Calculated properties

| crystal | symmetry | functional | theoretical energy band gap [eV] |
|---|---|---|---|
| AgRuF5 | C2/c | hybrid DFT (HSE06) | 2.27 |